Q: What does DFT-PBEsol give for Na2NiPbO4 (space group P2/m)?
A: The magnetization M is 0.2 μB per atom.